Computed values

anatase TiO2 with 1 Ti replaced by Mg plus 1 Mg interstitial per 8 f.u., lowest-energy arrangement identified, zero stress, space group P1, ideal anatase setting with a ≤ b, monodomain, clamped (constant-strain) response at 0 K by GGA-PBEsol (remark: the same calculation in r2SCAN+rVV10 missed its lab check; the cell is polar, so this may be a frozen ferroelectric's response) => lowest principal static dielectric constant 21.9, middle principal value of the diagonalised static permittivity tensor 39.3, maximum static dielectric eigenvalue ε_max 63.1
rutile TiO2 with 1 Hf for Ti in 8 formula units, (110) film at 0% biaxial strain, space group C2/m, the ideal rutile cell's axes a ≤ b, single domain at 0 K and fixed strain by r2SCAN+rVV10 with PBEsol's Born charges and ε∞ (remark: this method missed its lab check; for one orientation of the dopants; undoped rutile TiO2 comes out much too soft) => lowest principal static dielectric constant 157, middle principal value of the diagonalised static permittivity tensor 181, maximum static dielectric eigenvalue ε_max 259
TiO2:Lu,Ta (rutile, 1 Lu_Ti + 1 Ta_Ti in 8 f.u.), lowest-energy configuration found, relaxed at zero stress, space group Cm, ideal rutile axes a ≤ b, single domain, clamped, 0 K by LDA (remark: the same calculation in r2SCAN+rVV10 missed its lab check; functionals disagree over twofold along one direction; the cell is polar, so this may be a frozen ferroelectric's response; undoped rutile TiO2 comes out much too soft) => lowest principal static dielectric constant 103, middle principal value of the diagonalised static permittivity tensor 110, maximum static dielectric eigenvalue ε_max 185
SrTiO3 perovskite, (110) film at -1% biaxial strain, space group Cm, pseudocubic axes a ≤ b, single domain at 0 K and fixed strain by GGA-PBEsol (remark: the same calculation in r2SCAN+rVV10 missed its lab check; functionals disagree over twofold along one direction; functionals disagree on whether it's polar; the cell is polar, so this may be a frozen ferroelectric's response; its symmetry isn't settled; omits the quantum motion that keeps real SrTiO3 non-polar) => lowest principal static dielectric constant 322, middle principal value of the diagonalised static permittivity tensor 437, maximum static dielectric eigenvalue ε_max 1450
TiO2 (rutile), (101) film strained 25% of the way to the lattice of MoO2, space group P1, the ideal rutile cell's axes, single domain at 0 K and fixed strain by r2SCAN+rVV10 with PBEsol's Born charges and ε∞ (remark: this method missed its lab check; its symmetry isn't settled; undoped rutile TiO2 comes out much too soft) => lowest principal static dielectric constant 215, middle principal value of the diagonalised static permittivity tensor 277, maximum static dielectric eigenvalue ε_max 520
Ruddlesden-Popper phase Sr5Ti4O13, film with +0.5% biaxial strain in the (001) plane, C2/c symmetry, ideal Ruddlesden-Popper frame with a ≤ b, single-domain state at constant strain and 0 K by LDA (remark: the same calculation in r2SCAN+rVV10 missed its lab check; functionals disagree on whether it's polar) => lowest principal static dielectric constant 42.1, middle principal value of the diagonalised static permittivity tensor 520, maximum static dielectric eigenvalue ε_max 670
rutile TiO2 with 2 Hf for Ti in 8 formula units, one quasi-random cell, stress-free, space group P1, the ideal rutile cell's axes a ≤ b, single domain at 0 K and fixed strain by LDA (remark: the same calculation in r2SCAN+rVV10 missed its lab check; the cell is polar, so this may be a frozen ferroelectric's response; undoped rutile TiO2 comes out much too soft) => lowest principal static dielectric constant 100, middle principal value of the diagonalised static permittivity tensor 173, maximum static dielectric eigenvalue ε_max 199
rutile TiO2 with 1 Sn for Ti in 8 formula units, (101) film clamped to the lattice of MoO2, space group P1, the ideal rutile cell's axes, single domain at 0 K and fixed strain by r2SCAN+rVV10 with PBEsol's Born charges and ε∞ (remark: this method missed its lab check; for one orientation of the dopants; the cell is polar, so this may be a frozen ferroelectric's response; undoped rutile TiO2 comes out much too soft) => lowest principal static dielectric constant 83.1, middle principal value of the diagonalised static permittivity tensor 96.7, maximum static dielectric eigenvalue ε_max 129
rutile TiO2 with 2 Ga for Ti and 2 Sb for Ti in 8 formula units, lowest arrangement found, stress-free, space group Cmmm, the ideal rutile cell's axes a ≤ b, single domain at 0 K and fixed strain by LDA (remark: the same calculation in r2SCAN+rVV10 missed its lab check; undoped rutile TiO2 comes out much too soft) => lowest principal static dielectric constant 20.7, middle principal value of the diagonalised static permittivity tensor 29.4, maximum static dielectric eigenvalue ε_max 78.8
rutile TiO2 with 1 Te for Ti in 16 formula units, stress-free, space group Cm, the ideal rutile cell's axes a ≤ b, single domain at 0 K and fixed strain by GGA-PBEsol (remark: the same calculation in r2SCAN+rVV10 missed its lab check; functionals disagree on how polar it is; the cell is polar, so this may be a frozen ferroelectric's response; undoped rutile TiO2 comes out much too soft) => lowest principal static dielectric constant 187, middle principal value of the diagonalised static permittivity tensor 620, maximum static dielectric eigenvalue ε_max 780
Ruddlesden-Popper phase Sr4Ti3O10, stress-free, space group Cmce, the ideal Ruddlesden-Popper cell's axes a ≤ b, single domain at 0 K and fixed strain by r2SCAN+rVV10 with PBEsol's Born charges and ε∞ (remark: this method missed its lab check; functionals disagree over twofold along one direction; the soft mode is very sensitive to the pseudopotentials; its symmetry isn't settled) => lowest principal static dielectric constant 37.8, middle principal value of the diagonalised static permittivity tensor 253, maximum static dielectric eigenvalue ε_max 265
rutile-type TiO2 with 2 substitutional Al on the Ti sublattice and 1 vacancy on the O sublattice per 8-formula-unit cell, -1% biaxially strained (100) film, most stable arrangement identified, space group P1, axes as in ideal rutile, single-domain state at constant strain and 0 K by r2SCAN+rVV10 with PBEsol's Born charges and ε∞ (remark: this method missed its lab check; undoped rutile TiO2 comes out much too soft) => lowest principal static dielectric constant 27.1, middle principal value of the diagonalised static permittivity tensor 31.9, maximum static dielectric eigenvalue ε_max 60.0
anatase TiO2:Y,Sb (1 Y and 1 Sb at Ti sites, 8-formula-unit cell), lowest-energy arrangement identified, zero stress, space group P1, ideal anatase setting with a ≤ b, monodomain, clamped (constant-strain) response at 0 K by GGA-PBEsol (remark: the same calculation in r2SCAN+rVV10 missed its lab check; functionals disagree on whether it's polar; the cell is polar, so this may be a frozen ferroelectric's response) => lowest principal static dielectric constant 20.3, middle principal value of the diagonalised static permittivity tensor 40.0, maximum static dielectric eigenvalue ε_max 56.8
4-formula-unit perovskite SrTiO3 cell containing 1 Mg and 2 Nb in place of Ti atoms, stress-free P1 cell, most stable ordering found, pseudocubic frame with a ≤ b ≤ c, single-domain state at 0 K, strain held fixed by GGA-PBEsol (remark: the same calculation in r2SCAN+rVV10 missed its lab check; a very soft mode makes the permittivity uncertain along one axis; functionals disagree on how polar it is; the cell is polar, so this may be a frozen ferroelectric's response; omits the quantum motion that keeps real SrTiO3 non-polar) => lowest principal static dielectric constant 58.4, middle principal value of the diagonalised static permittivity tensor 79.1, maximum static dielectric eigenvalue ε_max 477
Ruddlesden-Popper phase Ca3Ti2O7, (001) film at 0% biaxial strain, space group Cmc21, the ideal Ruddlesden-Popper cell's axes a ≤ b, single domain at 0 K and fixed strain by LDA (remark: the same calculation in r2SCAN+rVV10 missed its lab check; the cell is polar, so this may be a frozen ferroelectric's response) => lowest principal static dielectric constant 24.7, middle principal value of the diagonalised static permittivity tensor 75.5, maximum static dielectric eigenvalue ε_max 83.7
8-formula-unit perovskite SrTiO3 cell containing 1 Al and 1 Nb in place of Ti atoms, stress-free Pm cell, most stable ordering found, pseudocubic frame with a ≤ b ≤ c, single-domain state at 0 K, strain held fixed by GGA-PBEsol (remark: the same calculation in r2SCAN+rVV10 missed its lab check; a very soft mode makes the permittivity uncertain along one axis; functionals disagree over twofold along one direction; the cell is polar, so this may be a frozen ferroelectric's response; omits the quantum motion that keeps real SrTiO3 non-polar) => lowest principal static dielectric constant 103, middle principal value of the diagonalised static permittivity tensor 118, maximum static dielectric eigenvalue ε_max 479
rutile TiO2 with 1 Al for Ti and 1 interstitial H in 8 formula units, lowest arrangement found, (101) film clamped to the lattice of MoO2, space group P1, the ideal rutile cell's axes, single domain at 0 K and fixed strain by LDA (remark: the same calculation in r2SCAN+rVV10 missed its lab check; for one orientation of the dopants; the cell is polar, so this may be a frozen ferroelectric's response; undoped rutile TiO2 comes out much too soft) => lowest principal static dielectric constant 41.3, middle principal value of the diagonalised static permittivity tensor 62.0, maximum static dielectric eigenvalue ε_max 127
perovskite SrTiO3/SrHfO3 (110) superlattice, 1 and 1 cation planes in turn, stress-free, space group P21, pseudocubic axes a ≤ b, single domain at 0 K and fixed strain by r2SCAN+rVV10 with PBEsol's Born charges and ε∞ (remark: this method missed its lab check; the cell is polar, so this may be a frozen ferroelectric's response; omits the quantum motion that keeps real SrTiO3 non-polar) => lowest principal static dielectric constant 25.4, middle principal value of the diagonalised static permittivity tensor 38.9, maximum static dielectric eigenvalue ε_max 50.8
perovskite-type SrHfO3 with 2 Al on the Hf sublattice and 1 vacancy on the O sublattice per 8 formula units, lowest arrangement found, stress-free, space group Amm2, pseudocubic axes a ≤ b ≤ c, single domain at 0 K and fixed strain by LDA (remark: the same calculation in r2SCAN+rVV10 missed its lab check) => lowest principal static dielectric constant 20.1, middle principal value of the diagonalised static permittivity tensor 28.7, maximum static dielectric eigenvalue ε_max 29.7
anatase-phase TiO2 in which zirconium replaces 1 of the titanium atoms in 8 formula units, (101) film at +2% biaxial strain, space group P1, the ideal anatase cell's axes, single domain at 0 K and fixed strain by LDA (remark: the same calculation in r2SCAN+rVV10 missed its lab check; the cell is polar, so this may be a frozen ferroelectric's response) => lowest principal static dielectric constant 26.6, middle principal value of the diagonalised static permittivity tensor 52.4, maximum static dielectric eigenvalue ε_max 129
periodic anatase TiO2/ZrO2 (001) heterostructure, 3 and 1 cation planes in turn, stress-free, space group C2, the ideal anatase cell's axes a ≤ b, single domain at 0 K and fixed strain by r2SCAN+rVV10 with PBEsol's Born charges and ε∞ (remark: this method missed its lab check; the cell is polar, so this may be a frozen ferroelectric's response; its symmetry isn't settled) => lowest principal static dielectric constant 21.2, middle principal value of the diagonalised static permittivity tensor 55.1, maximum static dielectric eigenvalue ε_max 63.6
(La, Al) co-substituted perovskite SrTiO3 (1 La on Sr sites and 1 Al on Ti sites per 4 formula units), lowest arrangement found, (001) film clamped to the lattice of SrMoO3, space group P1, pseudocubic axes a ≤ b, single domain at 0 K and fixed strain by GGA-PBEsol (remark: the same calculation in r2SCAN+rVV10 missed its lab check; for one orientation of the dopants; the cell is polar, so this may be a frozen ferroelectric's response; omits the quantum motion that keeps real SrTiO3 non-polar) => lowest principal static dielectric constant 50.6, middle principal value of the diagonalised static permittivity tensor 92.1, maximum static dielectric eigenvalue ε_max 112
Ba-doped Sr2TiO4 (Ruddlesden-Popper phase, 2 Sr replaced per 4 formula units), lowest arrangement found, stress-free, space group Pmma, the ideal Ruddlesden-Popper cell's axes a ≤ b, single domain at 0 K and fixed strain by GGA-PBEsol (remark: the same calculation in r2SCAN+rVV10 missed its lab check) => lowest principal static dielectric constant 21.4, middle principal value of the diagonalised static permittivity tensor 135, maximum static dielectric eigenvalue ε_max 149
SrHfO3 perovskite, -2% biaxially strained (001) film, P21/m structure, pseudo-cubic axes a ≤ b, single-domain fixed-strain response at 0 K by GGA-PBEsol (remark: not checked against measurements) => lowest principal static dielectric constant 22.9, middle principal value of the diagonalised static permittivity tensor 25.5, maximum static dielectric eigenvalue ε_max 36.4